First-principles data

In on Ga2AsP(001) was studied in DFT-r2SCAN, where its interface energy E_int equals 0.36 J/m².
Within r²SCAN with hybrid band edges, the GaN–a-HfMgO₃ interface (remark: a learned potential made the glass) is found to have a hole barrier height of 1.264 eV.
Within r²SCAN+rVV10, TiN(001) on Mg-ended KMgF3(001) (cubic perovskite structure) is found to have an interlayer distance at the interface of 2.26 angstrom.
a film of crystalline Ti₃MoN₄ on a-HfO₂ was studied in DFT-r2SCAN (remark: a learned potential made the glass; this method failed its lab check), where its EWF equals 3.947 eV.
In in place of Si at the interface of MoSi2(110) on Si(001) (1.12×10¹⁴ per cm²) was studied in DFT-HSE06 (remark: an idealized interface; the same calculation in r2SCAN failed its lab check), where its energy of segregation from the silicon interior to the interface equals -1.32 eV, its E_seg (relative to bulk MoSi₂) equals -1.96 eV, its partitioning energy (bulk MoSi₂ minus bulk Si) equals 0.64 eV and its change in electron barrier height upon doping equals 0.03 eV.
Within r²SCAN+rVV10, cubic K₂Pt(111) on trigonal Rb₂PtC₂(11-20) is found to have a work of separation per unit area of 0.49 J/m², a shortest nearest-neighbour distance across the interface of 3.03 angstrom and an interfacial dipole of -0.23 eV.
Al0.75Ga0.25As0.5625Sb0.4375/AlAs0.5625Sb0.4375 on InP(001) was studied in HSE06 + spin-orbit coupling, where its ΔE_c (AlAs₀.₅₆₂₅Sb₀.₄₃₇₅ relative to Al₀.₇₅Ga₀.₂₅As₀.₅₆₂₅Sb₀.₄₃₇₅) equals -0.121 eV, its ΔE_v (Al₀.₇₅Ga₀.₂₅As₀.₅₆₂₅Sb₀.₄₃₇₅ relative to AlAs₀.₅₆₂₅Sb₀.₄₃₇₅) equals 0.130 eV, its calculated E_g(Al₀.₇₅Ga₀.₂₅As₀.₅₆₂₅Sb₀.₄₃₇₅) equals 1.544 eV and its calculated E_g(AlAs₀.₅₆₂₅Sb₀.₄₃₇₅) equals 1.553 eV.
Within DFT-r2SCAN, N in place of Si at the interface of C54-TiSi2(311) on Si(111) (1.3×10¹⁴ per cm²) (remark: another sort of site lies lower; an idealized interface; this method failed its lab check) is found to have an electron barrier height of 0.24 eV and a p-type SBH of 0.54 eV.